Compound & Symmetry & Method & Volume [Å³ per atom] \\
\hline
YScInN3 & P3m1 & PBEsol & 13 \\